A recoiling Sb atom in AlSb (space group F-43m) (bonded to 4 Al, 144-atom cell at 0 K, kicked along [0.17 -1 0.01], 48° from pointing at a bonded neighbour, on a line that passes 1.8 Å from the Al atom 4.8 Å ahead, one trajectory after a recoil of 14.3 eV) was studied in RPBE on r²SCAN geometries (remark: not checked against measurements), where its stored energy of the relaxed damage equals 6.21 eV. Within r²SCAN molecular dynamics, a struck O lattice atom in InGaZnO4 (IGZO) (layered, Ga/Zn-ordered structure, axes b < a < c, bonded to 3 In and 1 Zn, 182-atom cell at 0 K, kicked along [0.04 1 0.49], 31° from pointing at a bonded neighbour, on a line that passes 1.1 Å from the O atom 2.6 Å ahead) (remark: not checked against measurements) is found to have a stored defect energy after relaxation (20.6 eV PKA) of 5.98 eV. Within HSE06 on r²SCAN geometries, a struck O lattice atom in Si2N2O (disilicon dinitride oxide) (sinoite structure with c < b < a, coordination 2 Si, 200-atom supercell at 0 K, recoil ≈3° away from [100], 18° from the nearest bond vector, path missing the Si atom 1.6 Å ahead by 0.5 Å, one trajectory with a 35.7 eV recoil) (remark: not checked against measurements) is found to have a stored energy of the relaxed damage of 8.61 eV.